Calculated properties

Task: estimate the binary-encounter-Bethe (BEB) theory on Hartree-Fock orbitals with an ωB97M-V threshold result for gaseous ZrH2F (name: fluorodihydridozirconium) (remark: not checked against measurements; Hartree-Fock's electronic state may differ from DFT's).
Answer: 8 eV total electron ionisation (EI) cross-section 0.0226 Å², 10 eV total electron ionisation (EI) cross-section 0.281 Å², 12 eV total electron ionisation (EI) cross-section 0.638 Å², 15 eV total electron ionisation (EI) cross-section 1.67 Å², 20 eV total electron ionisation (EI) cross-section 3.11 Å² and 30 eV total electron ionisation (EI) cross-section 4.95 Å²

Task: estimate the PBE0-D3(BJ) result for gaseous Fe(thd)3 (thd: 2,2,6,6-tetramethyl-3,5-heptanedionato) (remark: a ground state's spin is unsure).
Answer: energy of the doublet relative to the sextet 63.8 kJ/mol and energy of the quartet relative to the sextet 80.4 kJ/mol